Formula  Space group  Functional  Minimum optical phonon frequency ω_min at the Γ point (imaginary modes negative) [1/cm]  Electron-phonon coupling strength λ  Electron mean free path λ (300 K) [nm]
IrTa  No. 63  PBEsol  101.0  0.504  5.919